Calculated properties

Task: estimate the GGA-PBEsol result for V_O in a TiN(001)/m-ZrO<sub>2</sub>(010)/TiN(001) stack (2.0 Å from the outermost atomic plane of the electrode at interface 2, coordinated by 1 Ti and 2 Zr, 9.2×10¹³ cm⁻²) (remark: one site in one model; includes a wider rearrangement of the stack; the oxide holds a little charge at the Fermi level; only its sign was checked against measurements).
Answer: Δφ<sub>bn</sub> (positive if EWF rises) 0.08 eV